clean (001) face of HfO₂ in the monoclinic phase, surface Hf atom (bonded to 4 O, and to F of the adsorbate; 0.9 Å below the adsorbate-free surface's top heavy atom) beside intact adsorbed BF3, adsorbed at a surface density of 0.95 × 10¹⁴ per cm² by PBEsol ΔSCF on r²SCAN+rVV10 geometries (remark: its lab check passed, but had no case like this; the surface is metastable, as it has a lower form; partly dissociated, with a bond stretched by over 18%; its calibration, in a metal, may not carry over; at best metastable, as a reacted form is lower; a bond of the surface opens; less sure for a transition metal in a compound) => core-level Hf 4f7/2 binding energy (from the vacuum level of the adsorbate-free surface, calibrated to one measured line) 22.06 eV